tetragonal Al-Mo-Rh compound Al₅MoRh₄ (P4/mmm) by DFT (PBEsol) → DOS within ~0.2 eV of EF 0.460 states/eV per atom, spin polarisation of the electronic states near the Fermi level 12.68 %, G_VRH 91.65 GPa, polycrystalline Young's modulus (Hill) 239.2 GPa, C11 291.0 GPa, C12 178.6 GPa
Sc6ZrTiO2 (Cm) by MACE-MPA-0 (machine-learned potential) (remark: without LO-TO splitting) → highest phonon wavenumber at q = 0 (without LO–TO splitting) 456 1/cm
BaSrPb2Se4 (P2/m) by GLLB-SC → CBM effective mass 0.28 m0
orthorhombic NbMoWReSe₈ (Pmm2), +1.5% biaxial strain in (010), no Poisson relaxation by DFT-LDA → DOS within ~0.4 eV of EF 0.411 states/eV per atom
orthorhombic Hf₄CO (Pmm2) by DFT (PBEsol) → volume 15.5 Å³/atom
PbMgPF (P4/nmm) by rev-vdW-DF2 → enthalpy of formation -1.13 eV per atom
tetragonal Ga₂AlP₂As (I4/mmm) by HSE06 hybrid DFT (remark: doubtful: it includes the strain energy of another functional's geometry) → enthalpy of formation -0.10 eV per atom
monoclinic sodium hydrogen selenide (NaHSe) (C2/m) by rev-vdW-DF2 → density 2.381 g/cm^3, average nearest-neighbor distance 1.950 Å, lattice constant a 8.867 Å, length of lattice vector b 4.832 Å, angle β between the conventional lattice vectors a and c 112.4 deg, shortest distance between sodium and a neighbouring atom 2.873 Å
trigonal sodium lithium zinc oxide NaLiZnO₂ (P3m1) by vdW-DF (remark: doubtful) → reciprocal of the direction-averaged inverse hole effective mass 1.229 m0
trigonal lanthanum ruthenium nitride LaRuN₂ (P3₁21) by MACE-MPA-0 (machine-learned potential) → G_VRH 31.35 GPa, polycrystalline Young's modulus (Hill) 84.56 GPa, C11 137.4 GPa, C12 66.27 GPa, C13 78.96 GPa, C33 115.0 GPa
hexagonal Au-Zn compound Au₅Zn (P6̄2m) by OFR2 → volume 16.7 Å³/atom
cubic beryllium copper oxide BeCu₃O₄ (P4̄3m) by DFT (PBEsol) (remark: doubtful: the cell is unstable against strain in DFT) → polycrystalline longitudinal sound velocity 6.223 km s⁻¹, polycrystalline shear wave velocity 2.486 km s⁻¹, θD from the mean sound velocity 392.1 K
orthorhombic Ca-Pd-Au compound CaPdAu (Imma) by SevenNet-0 (machine-learned potential) → B0 96 GPa
hexagonal Ni-Au-Cu-In compound NiAuCu₃In (P6̄m2) by DFT (PBEsol) → enthalpy of formation 0.03 eV per atom
hexagonal Mo₄AuGeC₂ (P6̄m2) by r2SCAN meta-GGA → lattice constant a 3.130 Å, unit cell dimension c 12.85 Å, density 10.32 g/cm^3, average nearest-neighbor distance 2.275 Å, shortest Au–X distance (X in the first shell) 2.904 Å, distance from gold to the furthest atom in its first coordination sphere 3.130 Å
trigonal palladium metaarsenate (PdAs₂O₆) (P3̄1m), +1% (101̄0) biaxial strain by DFT (PBEsol) → volume 10.8 Å³/atom